Simulation summary

Crystal  Functional  Remark  E_seg relative to the most stable bulk Ru site (negative = bound) [eV]
Pd diffusion along the (10-12)[1-210] symmetric tilt grain boundary in hcp Ru  DFT-r2SCAN  this method missed its lab check  -0.33